{"formula": "A15 Nb3Al(100) slab", "xc": "r2SCAN", "work function φ [eV]": 3.83}
{"formula": "Nd(CO3)2(101) slab", "sg": "#15", "xc": "r2SCAN", "work function φ [eV]": 5.42}
{"formula": "half-Heusler LiInSn", "sg": "F-43m", "case": "(310) surface", "xc": "r2SCAN+rVV10", "work function φ [eV]": 4.08}
{"formula": "Pt7Al3O6(10-12) slab", "sg": "#164", "xc": "r2SCAN", "work function φ [eV]": 5.22}
{"formula": "half-Heusler MgCuSb(100) slab", "xc": "PBEsol", "work function φ [eV]": 4.06}
{"formula": "Th2Mn3Al(10-17) slab", "sg": "#166", "xc": "r2SCAN", "work function φ [eV]": 3.36}
{"formula": "Th2MnAl3", "sg": "P63/mmc", "case": "(11-20) surface", "xc": "r2SCAN", "work function φ [eV]": 3.81}
{"formula": "VNiGe(101) slab", "sg": "#62", "case": "NSP calculation", "xc": "PBEsol", "work function φ [eV]": 4.42}
{"formula": "CrH2(213) slab", "sg": "#139", "xc": "r2SCAN", "work function φ [eV]": 3.96}
{"formula": "TiAu4(301) slab", "sg": "#87", "xc": "r2SCAN", "work function φ [eV]": 4.48}
{"formula": "FeNi(100) slab", "sg": "#227", "xc": "PBEsol", "work function φ [eV]": 4.71}
{"formula": "Ta3P(120) slab", "sg": "#86", "xc": "r2SCAN", "work function φ [eV]": 4.05}
{"formula": "MnSi(100) slab", "sg": "#14", "xc": "r2SCAN", "work function φ [eV]": 4.91}
{"formula": "ZrNiSi(210) slab", "sg": "#62", "case": "NSP calculation", "xc": "r2SCAN", "work function φ [eV]": 4.25}
{"formula": "CrNb2N3", "sg": "P-62m", "case": "(10-12) surface", "xc": "r2SCAN", "work function φ [eV]": 3.83}
{"formula": "W3Al(221) slab", "sg": "#223", "xc": "r2SCAN", "work function φ [eV]": 4.28}
{"formula": "Cr3Al2Ge", "sg": "P-3m1", "case": "(10-10) surface", "xc": "r2SCAN", "work function φ [eV]": 4.28}
{"formula": "TiTa4C4As(0001) slab", "sg": "#194", "xc": "r2SCAN", "work function φ [eV]": 5.32}
{"formula": "Nb2Mn(101) slab", "sg": "#139", "case": "NSP calculation", "xc": "r2SCAN", "work function φ [eV]": 3.28}
{"formula": "Sc3N(10-10) slab", "sg": "#164", "xc": "r2SCAN", "work function φ [eV]": 3.36}
{"formula": "NiAs-type CrSe(10-12) slab", "xc": "r2SCAN+rVV10", "work function φ [eV]": 4.20}
{"formula": "Fe2Co4AlGe(01-18) slab", "sg": "#166", "xc": "r2SCAN", "work function φ [eV]": 4.71}
{"formula": "Zr3O(01-12) slab", "sg": "#167", "xc": "r2SCAN", "work function φ [eV]": 3.56}
{"formula": "Fe3Al(110) slab", "sg": "#225", "xc": "r2SCAN", "work function φ [eV]": 4.75}